First-principles data

Crystal, Symmetry, System, Functional, Result, observed
Ti5Al2CN2, "R-3m, rhombohedral", -, DFT (r2SCAN), density of states within about 0.2 eV of the Fermi level 0.435 states/eV per atom, -
Mo4IrRhCo2, "P4/mmm, tetragonal", -, mBEEF, density of states within about 0.2 eV of the Fermi level 0.507 states/eV per atom, -
NbW6Al, P4/mmm, +1.6% biaxial strain in the (001) plane, TM, density of states within about 0.2 eV of the Fermi level 0.773 states/eV per atom, -
Ag2Al3, I4/mmm, -, DFT (r2SCAN), density of states within about 0.2 eV of the Fermi level 0.226 states/eV per atom, -
RuPd2NiSi4, "Pm, monoclinic", "+1% uniaxial deformation along [010], cell otherwise fixed", r²SCAN+rVV10, density of states within about 0.2 eV of the Fermi level 0.228 states/eV per atom, -
LaIr3B, "Pm-3m, cubic", -, DFT-PBEsol, density of states within about 0.2 eV of the Fermi level 0.539 states/eV per atom, -
Co4RuNi, P-6m2, -, DFT-PBEsol, density of states within about 0.2 eV of the Fermi level 0.995 states/eV per atom; spin polarisation near the Fermi level -40.42 %; largest spin moment on one atom 1.658 μB; magnetocrystalline anisotropy (positive for an easy axis) -0.029 meV/atom; magnetocrystalline anisotropy per volume (positive for an easy axis) -0.421 MJ/m³; orbital moment of the most magnetic element 0.067 μB, -
TiMoTaSe6, "P3m1, trigonal", -, hybrid DFT (HSE06), density of states within about 0.2 eV of the Fermi level 0.352 states/eV per atom, -
LiAuBi2Se4, "P2/m, monoclinic", -, DFT (r2SCAN), density of states within about 0.2 eV of the Fermi level 0.089 states/eV per atom, -
VRuCoAl, "P4mm, tetragonal", -, DFT (r2SCAN), density of states within about 0.2 eV of the Fermi level 0.499 states/eV per atom; mean Fermi velocity 2.097 10⁵ m/s; spin polarisation near the Fermi level 84.18 %; shear modulus (Hill average) 119.8 GPa; Young's modulus (Hill average) 302.8 GPa; elastic constant C11 372.8 GPa, -
Hf3Ru4Zn, "R-3m, rhombohedral", "+3% equibiaxial strain in (0001), other strain components zero", r²SCAN+D3(BJ)-ATM, "density of states within about 0.2 eV of the Fermi level 0.483 states/eV per atom; energy relative to the unstrained cell 39.40 meV/atom; mean in-plane stress, positive in tension 12.39 GPa", -
MoCuAl2, P4/mmm, "+2.4% biaxial strain in the (100) plane, other dimensions held", DFT-PBEsol, "density of states within about 0.2 eV of the Fermi level 0.695 states/eV per atom; mean Fermi velocity 3.086 10⁵ m/s; energy relative to the unstrained cell 16.35 meV/atom; mean in-plane stress, positive in tension 7.575 GPa", -
NpAsS, "P4/nmm, tetragonal", (001)-plane biaxial strain: +1%, DFT (LDA), density of states within about 0.2 eV of the Fermi level 1.954 states/eV per atom; spin polarisation near the Fermi level 86.11 %; largest spin moment on one atom 3.229 μB, -
beta-Sn, I41/amd, -1.2% uniaxial strain along [001], DFT-PBEsol, "density of states within about 0.2 eV of the Fermi level 0.466 states/eV per atom; mean Fermi velocity 13.03 10⁵ m/s; energy relative to the unstrained cell 0.663 meV/atom; uniaxial stress, positive in tension -0.572 GPa", -
Hf2Al, "I4/mmm, tetragonal", -, OFR2, density of states within about 0.2 eV of the Fermi level 0.399 states/eV per atom; mean Fermi velocity 5.620 10⁵ m/s, -
La2Au3Al4Ge, P-4m2, -2% uniaxial strain along [100], r²SCAN+SOC, "density of states within about 0.2 eV of the Fermi level 0.356 states/eV per atom; energy relative to the unstrained cell 2.962 meV/atom; uniaxial stress, positive in tension -2.299 GPa", -
Rb2AgF5, "P4/mmm, tetragonal", -1.5% uniaxial deformation along [100], DFT-PBEsol, "density of states within about 0.2 eV of the Fermi level 0.644 states/eV per atom; energy relative to the unstrained cell 0.265 meV/atom; uniaxial stress, positive in tension -0.451 GPa", -
Zn2GaIn, "Pmma, orthorhombic", in the Zn2GaAl lattice, hybrid DFT (HSE06), density of states within about 0.2 eV of the Fermi level 0.264 states/eV per atom, -
TiCuPt3Al, "Amm2, orthorhombic", in the TiCuAg3Al lattice, DFT (r2SCAN), density of states within about 0.2 eV of the Fermi level 0.570 states/eV per atom, -
PbHgSe2, "R-3m, rhombohedral", -, WC, density of states within about 0.2 eV of the Fermi level 0.217 states/eV per atom; mean Fermi velocity 4.550 10⁵ m/s, -
Ru3Ni2Si5, R-3m, -, DFT (r2SCAN), density of states within about 0.2 eV of the Fermi level 0.692 states/eV per atom, -
Mn3B4, "Immm, orthorhombic", "-2.4% equibiaxial strain in (100), other strain components zero", DFT (r2SCAN), density of states within about 0.2 eV of the Fermi level 0.347 states/eV per atom; spin polarisation near the Fermi level 3.16 %; largest spin moment on one atom 2.244 μB, "unstrained Mn3B4 (Immm): ordered moment 2.92 μB (powder, for Mn, Mn at 2(c) site, neutron diffraction)"
FeAlSn, I4mm, "+2.25% biaxial strain in the (001) plane, other dimensions held", DFT-PBEsol, density of states within about 0.2 eV of the Fermi level 0.197 states/eV per atom; mean Fermi velocity 5.910 10⁵ m/s; spin polarisation near the Fermi level 92.45 %; largest spin moment on one atom 1.213 μB; magnetocrystalline anisotropy (positive for an easy axis) 0.028 meV/atom; magnetocrystalline anisotropy per volume (positive for an easy axis) 0.282 MJ/m³, -
Y2Pt3PdGa2, "P3m1, trigonal", -, r²SCAN+SOC, density of states within about 0.2 eV of the Fermi level 0.491 states/eV per atom, -